DFT results

formula & symmetry & functional & remark & result \\
\hline
orthorhombic ZnCaBaTe$_3$ & Cmcm, no. 63 & r2SCAN+rVV10 & has imaginary modes & phonon ω$_{min}$ (imaginary modes negative) -12 cm^-1; highest lattice vibrational frequency 216 cm^-1; maximum ω$_{LO}$(Γ) 216 cm^-1 \\
tetragonal Ti$_2$Ca$_2$SrO$_7$ & I4/mmm, no. 139 & r2SCAN & has imaginary modes & phonon ω$_{min}$ (imaginary modes negative) -130 cm^-1; highest lattice vibrational frequency 854 cm^-1; maximum ω$_{LO}$(Γ) 792 cm^-1 \\
monoclinic FeP$_2$O$_6$ & C2/c, no. 15 & r2SCAN+U & has imaginary modes & phonon ω$_{min}$ (imaginary modes negative) -17 cm^-1; highest lattice vibrational frequency 1369 cm^-1; maximum ω$_{LO}$(Γ) 1355 cm^-1 \\
monoclinic SiO$_2$ & C2/m, no. 12 & r2SCAN & has imaginary modes & phonon ω$_{min}$ (imaginary modes negative) -66 cm^-1; highest lattice vibrational frequency 1280 cm^-1; maximum ω$_{LO}$(Γ) 1280 cm^-1 \\
tetragonal In$_2$AuCuSe$_4$ & I-42m, no. 121 & r2SCAN+rVV10 & has imaginary modes & phonon ω$_{min}$ (imaginary modes negative) -27 cm^-1 \\
CuMnP2O7 & C2 & r2SCAN+U & has imaginary modes & phonon ω$_{min}$ (imaginary modes negative) -52 cm^-1; highest lattice vibrational frequency 1194 cm^-1; maximum ω$_{LO}$(Γ) 1194 cm^-1 \\
orthorhombic ZnMg$_{14}$CuO$_{16}$ & Pmmm, no. 47 & r2SCAN & has imaginary modes & phonon ω$_{min}$ (imaginary modes negative) -256 cm^-1; highest lattice vibrational frequency 685 cm^-1; maximum ω$_{LO}$(Γ) 676 cm^-1 \\
trigonal ZrH$_2$P$_2$O$_6$ & P-3m1, no. 164 & r2SCAN+rVV10 & has imaginary modes & phonon ω$_{min}$ (imaginary modes negative) -32 cm^-1; highest lattice vibrational frequency 2531 cm^-1; maximum ω$_{LO}$(Γ) 2531 cm^-1 \\
MnCrCl6 & C2 & r2SCAN+U+rVV10 & has imaginary modes & phonon ω$_{min}$ (imaginary modes negative) -48 cm^-1; highest lattice vibrational frequency 385 cm^-1; maximum ω$_{LO}$(Γ) 381 cm^-1 \\
orthorhombic HfBa$_5$N$_4$F$_2$ & Amm2, no. 38 & r2SCAN & has imaginary modes & phonon ω$_{min}$ (imaginary modes negative) -35 cm^-1; highest lattice vibrational frequency 669 cm^-1; maximum ω$_{LO}$(Γ) 655 cm^-1 \\
trigonal Bi$_2$ZnMg$_2$ & P3m1, no. 156 & r2SCAN+rVV10 & has imaginary modes & phonon ω$_{min}$ (imaginary modes negative) -11 cm^-1 \\
CaV2O6 & P-31m & r2SCAN & has imaginary modes & phonon ω$_{min}$ (imaginary modes negative) -318 cm^-1; highest lattice vibrational frequency 753 cm^-1; maximum ω$_{LO}$(Γ) 750 cm^-1 \\
cubic Zn$_3$Sb$_4$O$_6$F$_6$ & I-43m, no. 217 & r2SCAN & has imaginary modes & phonon ω$_{min}$ (imaginary modes negative) -41 cm^-1; highest lattice vibrational frequency 771 cm^-1; maximum ω$_{LO}$(Γ) 771 cm^-1 \\
tetragonal AlCuOSe & P4/nmm, no. 129 & r2SCAN & has imaginary modes & phonon ω$_{min}$ (imaginary modes negative) -138 cm^-1 \\
cubic AmFeCaNaO$_6$ & F-43m, no. 216 & r2SCAN+U & has imaginary modes & phonon ω$_{min}$ (imaginary modes negative) -195 cm^-1 \\
Sr2PtZrO6 & Fm-3m & r2SCAN & has imaginary modes & phonon ω$_{min}$ (imaginary modes negative) -139 cm^-1; highest lattice vibrational frequency 850 cm^-1 \\
Ba3V2O7 & I4/mmm & r2SCAN+U & has imaginary modes & phonon ω$_{min}$ (imaginary modes negative) -96 cm^-1; highest lattice vibrational frequency 706 cm^-1; maximum ω$_{LO}$(Γ) 657 cm^-1 \\
Tb3OsO7 & Cmcm & r2SCAN & has imaginary modes & phonon ω$_{min}$ (imaginary modes negative) -50 cm^-1; highest lattice vibrational frequency 862 cm^-1 \\
LaAuS2 & Pnnm & r2SCAN+rVV10 & has imaginary modes & phonon ω$_{min}$ (imaginary modes negative) -18 cm^-1; highest lattice vibrational frequency 342 cm^-1 \\
cubic Sc$_2$GeSe$_4$ & Fd-3m, no. 227 & r2SCAN+rVV10 & has imaginary modes & phonon ω$_{min}$ (imaginary modes negative) -13 cm^-1; highest lattice vibrational frequency 285 cm^-1 \\
rhombohedral Ta$_4$Sr$_3$O$_{12}$F$_2$ & R-3m, no. 166 & r2SCAN & has imaginary modes & phonon ω$_{min}$ (imaginary modes negative) -19 cm^-1; highest lattice vibrational frequency 891 cm^-1 \\
Li2SrTa2O7 & I4/mmm & r2SCAN & has imaginary modes & phonon ω$_{min}$ (imaginary modes negative) -91 cm^-1; highest lattice vibrational frequency 936 cm^-1; maximum ω$_{LO}$(Γ) 839 cm^-1 \\
monoclinic CoAgCaF$_6$ & Cc, no. 9 & r2SCAN+U & has imaginary modes & phonon ω$_{min}$ (imaginary modes negative) -17 cm^-1; highest lattice vibrational frequency 511 cm^-1; maximum ω$_{LO}$(Γ) 501 cm^-1 \\
Sb2(SO4)3 & R-3c & r2SCAN & has imaginary modes & phonon ω$_{min}$ (imaginary modes negative) -31 cm^-1; highest lattice vibrational frequency 1310 cm^-1; maximum ω$_{LO}$(Γ) 1310 cm^-1 \\
SrCo(PO4)2 & C2/m & r2SCAN+U & has imaginary modes & phonon ω$_{min}$ (imaginary modes negative) -42 cm^-1; highest lattice vibrational frequency 1155 cm^-1 \\
beta′-As$_2$Te$_3$ & P2$_1$/m, no. 11 & r2SCAN+rVV10 & has imaginary modes & phonon ω$_{min}$ (imaginary modes negative) -63 cm^-1; highest lattice vibrational frequency 208 cm^-1 \\
hexagonal LaSrSi$_4$N$_7$ & P6$_3$mc, no. 186 & r2SCAN & has imaginary modes & phonon ω$_{min}$ (imaginary modes negative) -124 cm^-1; highest lattice vibrational frequency 1083 cm^-1; maximum ω$_{LO}$(Γ) 1083 cm^-1 \\
orthorhombic Pb$_4$IF$_7$ & Cmcm, no. 63 & r2SCAN & has imaginary modes & phonon ω$_{min}$ (imaginary modes negative) -35 cm^-1; highest lattice vibrational frequency 376 cm^-1; maximum ω$_{LO}$(Γ) 376 cm^-1 \\
orthorhombic ZrK$_2$F$_6$ & Cmcm, no. 63 & r2SCAN & has imaginary modes & phonon ω$_{min}$ (imaginary modes negative) -36 cm^-1; highest lattice vibrational frequency 565 cm^-1; maximum ω$_{LO}$(Γ) 564 cm^-1 \\
ZrW2O8 & P-3m1 & r2SCAN+rVV10 & has imaginary modes & phonon ω$_{min}$ (imaginary modes negative) -39 cm^-1; highest lattice vibrational frequency 1048 cm^-1 \\
monoclinic Y$_4$N$_2$Te$_2$Se & C2/m, no. 12 & r2SCAN & has imaginary modes & phonon ω$_{min}$ (imaginary modes negative) -21 cm^-1; highest lattice vibrational frequency 652 cm^-1; maximum ω$_{LO}$(Γ) 652 cm^-1 \\
orthorhombic Nb$_2$SnF$_{11}$ & Ibam, no. 72 & r2SCAN & has imaginary modes & phonon ω$_{min}$ (imaginary modes negative) -113 cm^-1 \\